Simulation summary

Calculations on orthorhombic YAuGeS₃ (space group No. 63) with hybrid DFT (HSE06) yield a computed least direct gap of 1.39 eV, a computed band gap with spin-orbit coupling of 1.33 eV and a computed least direct gap with spin-orbit coupling of 1.37 eV.
With hybrid DFT (HSE06), we obtain for orthorhombic rubidium triborate (space group No. 19) a computed least direct gap of 7.34 eV and a computed band gap with spin-orbit coupling of 7.33 eV.
With hybrid DFT (HSE06), we obtain for triclinic C₇H₁₀Al₃FNO₁₂P₃ (space group No. 2) a computed least direct gap of 5.19 eV and a computed band gap with spin-orbit coupling of 5.19 eV.
Calculations on hexagonal TiH₂I₃ (space group No. 194) with hybrid DFT (HSE06) yield a computed least direct gap of 2.17 eV and a computed band gap with spin-orbit coupling of 2.10 eV.
With hybrid DFT (HSE06), we obtain for orthorhombic CaU₂O₆ (space group No. 71) a computed least direct gap of 2.56 eV.
Calculations on monoclinic Na₂Cu₂B₁₂O₂₁ (space group No. 15) with hybrid DFT (HSE06) yield a computed least direct gap of 4.57 eV.
With r2SCAN+U+rVV10, we obtain for triclinic Tl₂MnAcCl₈ (space group No. 2) a computed least direct gap of 1.03 eV and a computed band gap with spin-orbit coupling of 0.98 eV.
Calculations on triclinic AgCu₃F₇ (space group No. 2) with DFT (r2SCAN) yield a computed least direct gap of 1.04 eV.
With hybrid DFT (HSE06), we obtain for tetragonal KTlUO₄ (space group No. 107) a computed least direct gap of 3.83 eV, a computed band gap with spin-orbit coupling of 3.00 eV and a computed least direct gap with spin-orbit coupling of 3.52 eV.
Calculations on rhombohedral Cs₂Pb(TeO₃)₂ (space group No. 166) with DFT (r2SCAN) yield a computed least direct gap of 3.41 eV and a computed band gap with spin-orbit coupling of 2.97 eV.
Calculations on MnIn2I8 (space group C2/m) with r2SCAN+U+rVV10 yield a computed least direct gap of 2.01 eV and a computed band gap with spin-orbit coupling of 1.75 eV.
With GW (G0W0@r2SCAN), we obtain for fluoborite (Mg₃(BO₃)F₃) a computed least direct gap of 9.64 eV, a quasiparticle weight at valence top of 0.82 and a quasiparticle weight at conduction bottom of 0.89.